Simulation summary

At the phonons alone in r2SCAN, at 300 K level, Sc2InS in P63/mmc (spin-orbit: if heavy) shows a resistivity due to electron-phonon scattering at room temperature of 36.53 μΩ·cm and a r2SCAN electron mean free path at room temperature, including any spin-orbit correction of 5.5 nm. According to phonons alone in r2SCAN, at 300 K, RbIn2As2 in P63/mmc, No. 194 (spin-orbit: if heavy) has a resistivity due to electron-phonon scattering at room temperature of 74.97 μΩ·cm and a r2SCAN electron mean free path at room temperature, including any spin-orbit correction of 7.9 nm. According to phonons alone in r2SCAN, at 300 K, Zr2MoIn in Fm-3m, No. 225 (spin-orbit: if heavy) has a resistivity due to electron-phonon scattering at room temperature of 35.39 μΩ·cm and a r2SCAN electron mean free path at room temperature, including any spin-orbit correction of 5.1 nm. At the phonons alone in PBEsol, with the spins held in order, at 300 K level, Cu3Au-type MnNi3 shows a resistivity due to electron-phonon scattering at room temperature of 5.82 μΩ·cm and a mean free path of conduction electrons at room temperature limited by lattice vibrations alone of 19.7 nm. Measurements on it find a resistivity of 30 μΩ cm (ordered fcc, atomically ordered, before neutron irradiation).